Calculations on the point defect Nb_Rh in VRh in #123 (on 1 of 16 sublattice sites) with HSE yield an electronic DOS in a window of about ±0.4 eV centered on the Fermi energy of 0.540 states/eV per atom.
With r²SCAN, we obtain for La6CN2O3 in #12 an electronic DOS in a window of about ±0.4 eV centered on the Fermi energy of 0.247 states/eV per atom.
Calculations on W substituting for Hf in HfZrCTe in P-3m1 (1 in 8) with r²SCAN yield an electronic DOS in a window of about ±0.4 eV centered on the Fermi energy of 0.278 states/eV per atom.
Calculations on the point defect Bi_W (site 2 of 2) in NbW2SnS8 in #156 (on 1 of 6 sublattice sites) with r2SCAN+rVV10 yield an electronic DOS in a window of about ±0.4 eV centered on the Fermi energy of 0.318 states/eV per atom.
Calculations on the point defect Cl_O in pyrite-type iridium(IV) oxide (on 1 of 16 sublattice sites) with r²SCAN yield an electronic DOS in a window of about ±0.4 eV centered on the Fermi energy of 0.619 states/eV per atom.
With OFR2, we obtain for the point defect V_Hf⁰ (site 1 of 2) in Hf3Ta2NbC6 in #164 (calculated in a cell of 36 atoms) an electronic DOS in a window of about ±0.4 eV centered on the Fermi energy of 0.245 states/eV per atom.
With HLE17, we obtain for TiMo3Te8 in #8 an electronic DOS in a window of about ±0.4 eV centered on the Fermi energy of 0.498 states/eV per atom.
Calculations on the point defect V_Se⁰ (site 9 of 9) in Pt5SSe9 in #156 (calculated in a cell of 60 atoms) with LDA yield an electronic DOS in a window of about ±0.4 eV centered on the Fermi energy of 0.265 states/eV per atom.
With GGA-PBEsol, we obtain for the point defect V_Pd⁰ in Ca2Pd3Si in #166 (calculated in a cell of 24 atoms) an electronic DOS in a window of about ±0.4 eV centered on the Fermi energy of 0.375 states/eV per atom.
With GGA-PBEsol, we obtain for MnCoO4 in #74 an electronic DOS in a window of about ±0.4 eV centered on the Fermi energy of 0.676 states/eV per atom, a spin polarisation in the vicinity of the Fermi level of -31.28 % and a highest spin moment of any atom of 2.495 Bohr magnetons.
With GGA-PBEsol, we obtain for the point defect P_O (next to 4 La) in pyrochlore La2Ir2O7 (on 1 of 28 sublattice sites) an electronic DOS in a window of about ±0.4 eV centered on the Fermi energy of 0.385 states/eV per atom.
With GGA-PBEsol, we obtain for the point defect O_i⁰ in Pd8Ga2Ge in #71 (calculated in a cell of 33 atoms) an electronic DOS in a window of about ±0.4 eV centered on the Fermi energy of 0.415 states/eV per atom.